Simulation summary

Crystal, Space group, Functional, Average nearest-neighbor distance for iodine atoms [Å], Average nearest-neighbor distance for chlorine atoms [Å]
BrCl3Cs2I2Ti, Cm, DFT-LDA, 2.757, 2.304